YCoGa5 [P4/mmm], Y-site Zr, 1/4 substitution by WC (remark: doubtful: it includes the strain energy of another functional's geometry) → ΔE_sub 0.28 eV
Cu2Al3 [I4/mmm], Al-site Cd (next to 8 Al and 4 Cu), 1/15 substitution by PET-MAD-S 1.6 (machine-learned potential) → ΔE_sub 0.65 eV
CdZnSeTe [R3m], Zn-site In, 1/7 substitution by DFT-LDA (remark: doubtful: it includes the strain energy of another functional's geometry) → ΔE_sub 0.96 eV
GaAlAsSb [P3m1], Al-site Cd, 1/9 substitution by PW91 (remark: doubtful: it includes the strain energy of another functional's geometry) → ΔE_sub 0.98 eV
Ga2TeSe [P-6m2], Te-site P, 1/8 substitution by PBE+D3(BJ) → ΔE_sub 0.72 eV
Mo3Sb7 [Im-3m], As substituting for Sb (7-fold site), 1 in 28 by r2SCAN meta-GGA (remark: doubtful: it includes the strain energy of another functional's geometry) → ΔE_sub -0.12 eV
Si2CGe [R3m], P substituting for Ge, 1 in 7 by DFT (PBEsol) (remark: doubtful: it includes the strain energy of another functional's geometry) → ΔE_sub -0.85 eV
ScCu2GaO4 [P-3m1], Cd substituting for Ga, 1 in 4 by DFT (PBEsol) → ΔE_sub 2.55 eV
w-BN [P63mc], N-site O, -0.75% biaxial strain in the (0001) plane, 1/18 doping by DFT (PBEsol) → ΔE_sub 3.11 eV
Li2AuGa [F-43m], Ga-site Ge, 1/8 substitution by r2SCAN meta-GGA → ΔE_sub 0.09 eV
rock-salt KCl [Fm-3m], K-site Rb, 1/16 substitution by PW91 (remark: doubtful: it includes the strain energy of another functional's geometry) → ΔE_sub 0.06 eV
La2CuO4 [Cmce], Ag substituting for Cu, 1 in 4 by DFT (PBE) → ΔE_sub 1.49 eV
Ca2AuN [P21/m], N-site O, 1/8 substitution by PBEsol+D3 (remark: doubtful: it includes the strain energy of another functional's geometry) → ΔE_sub -3.93 eV
4H-SiC [P63mc], Si-site Bi (site 1 of 2), 1/16 substitution by PET-OMat-S+D3(BJ) (machine-learned potential) → ΔE_sub 5.50 eV
SnGeS4 [P-3m1], S-site Sb (next to 3 Ge), 1/16 substitution by optB88-vdW (remark: doubtful: it includes the strain energy of another functional's geometry) → ΔE_sub 1.60 eV
In3PSb2 [P3m1], In-site Hg (next to 4 Sb), 1/12 substitution by r2SCAN meta-GGA → ΔE_sub 0.91 eV
Pb2SnS3 [P21/m], Pb-site Ag (site 2 of 2), 1/8 substitution by DFT (PBE) → ΔE_sub 1.37 eV
Na2Mn2PAs [P4mm], P-site O, 1/4 substitution by DFT-LDA (remark: doubtful: it includes the strain energy of another functional's geometry) → ΔE_sub -0.86 eV
K2Te [Fm-3m], I substituting for Te, 1 in 8 by r2SCAN meta-GGA (remark: doubtful) → ΔE_sub 0.90 eV
WSSe [P-3m1], S-site Cl, 1/8 substitution by PBE+D3(BJ) → ΔE_sub 1.52 eV
Au3Cu [P4/mmm], Cu-site Co, 1/8 substitution by PET-OMat-S (machine-learned potential) → ΔE_sub 0.84 eV
omeiite (OsAs2), As-site Sb, 1/16 substitution by revTPSS (remark: doubtful: it includes the strain energy of another functional's geometry) → ΔE_sub 0.55 eV
A15 Nb3Ga, Ga-site Sn, 1/8 substitution by PET-OMat-S (machine-learned potential) → ΔE_sub 0.07 eV
A15 Ti3Ir, Ir-site Pt, 1/8 substitution by SevenNet-0 (machine-learned potential) → ΔE_sub -0.05 eV